First-principles data

Calculations on orthorhombic Ga2AlN3 [No. 36] with PBEsol yield an average volume per atom of 11.1 Å³/atom.
With HSE06, we obtain for orthorhombic Pb2AuPt5La8 [No. 42] (remark: doubtful: it includes the strain energy of another functional's geometry) a heat of formation of -1.05 eV atom⁻¹.
With HSE06, we obtain for a Ru-on-Cr substitution in C15 Cr2Nb [No. 227] (1 in 16) (remark: doubtful: it includes the strain energy of another functional's geometry) a substitutional energy of -1.28 eV.
With rev-vdW-DF2, we obtain for Ni2InSn2 [Pmmn] a computed bandgap energy of 0.00 eV.
With rMS-RPBEl, we obtain for a (100) film of Ta2NbAl2 (about 14 Å thick (on the ordered crystal's own axes)) a density of states within about 0.2 eV of the Fermi energy of 0.607 states/eV per atom.
Calculations on Fe substituting for Mn (site 2 of 4) in Mn4PAs3 [Pm] (1 in 16) with PBEsol+DMFT yield a largest persistent d-electron local moment in the paramagnet of 1.550 Bohr magnetons and a largest equal-time local magnetic moment of any d shell of 2.366 Bohr magnetons.
Calculations on a Sb-on-Si substitution in orthorhombic PtIrSi4 [No. 70] (1 in 16) with r²SCAN+SOC (remark: doubtful: it includes the strain energy of another functional's geometry) yield a substitutional energy of 1.46 eV.
Calculations on the rhombohedral SnGe4S2Se3 (11-20) surface [No. 160] (5.9 Å film) with r2SCAN (remark: doubtful: the cells may differ in a second way, such as a distortion that only some of them made, so their differences needn't come from the stated change) yield a CBM depth below vacuum of 4.12 eV.
With MACE-MPA-0 (machine-learned potential), we obtain for Y2Mn2Ga2B [C2/m] an average volume per atom of 17.8 Å³/atom.
With LDA, we obtain for a neutral Te vacancy in a sheet of ZrTeS4 (36-atom cell) a CBM depth below vacuum of 6.68 eV.
Calculations on tetragonal Au4PbTi11 [No. 141] (far pair) with EAM (force field) yield an energy of the pair relative to the two isolated defects of 0.099 eV.
Calculations on tetragonal NbCs2ClI5 [No. 107] with LDA yield a density of states within about 0.4 eV of the Fermi energy of 0.797 states/eV per atom.
With PBEsol, we obtain for a neutral Sr-on-Pt antisite in trigonal PtIrSr6 [No. 163] (32-atom cell, from the pure elements) a formation energy of 2.76 eV.
With r2SCAN, we obtain for NiCuSn6 [R-3] a lattice parameter a of 6.236 Å and a c lattice constant of 16.38 Å.
Calculations on tetragonal Fe2CrCSn [No. 123] with AM05 yield a density of states within about 0.4 eV of the Fermi energy of 0.960 states/eV per atom, a spin polarisation near the Fermi level of -19.71 % and a maximum site-projected spin moment of 1.197 Bohr magnetons.
Calculations on the triclinic WLiNa3O5 (001) surface [No. 2] (14.1 Å film) with N12-SX yield an ionisation energy of 5.72 eV.
With HSE06, we obtain for Sb substituting for Bi in LiGeBiTe3 [P3m1] (1 in 4) a computed largest energy gap near the Fermi level of 1.273 eV and a computed gap between the highest occupied and lowest unoccupied levels of 1.273 eV.
Calculations on the (110) surface of Zr5Ti4Ir4 [I4/m] (14.9 Å film) with HSE12 yield a computed bandgap energy of 0.00 eV.
With HISS, we obtain for the (100) surface of Ag2In3 [C2/m] (9.0 Å film) (remark: doubtful) a density of states within about 0.2 eV of the Fermi energy of 0.325 states/eV per atom.
With HSE06, we obtain for a neutral N vacancy (site 3 of 3) in orthorhombic B3N2P [No. 21] (24-atom cell) (remark: doubtful) a computed largest energy gap near the Fermi level of 0.681 eV.
Calculations on a neutral Hg-on-Se antisite in orthorhombic Hg3CdSeTe3 [No. 38] (32-atom cell, from the pure elements) with LDA (remark: doubtful: it includes the strain energy of another functional's geometry) yield a formation energy of 2.54 eV.
Calculations on the tetragonal RuMnLaP2 (100) surface [No. 119] (6.0 Å film) with HSE06 (remark: doubtful) yield a work function Φ of 3.56 eV.
Calculations on a neutral F vacancy in orthorhombic TaO2F [No. 74] (32-atom cell) with PBEsol (remark: doubtful) yield a net μ_spin per cell of 0.262 Bohr magnetons and a maximum site-projected spin moment of 0.027 Bohr magnetons.
With LDA, we obtain for the (11-20) surface of InGaPSb [P3m1] (8.4 Å film) an ionisation energy of 4.98 eV.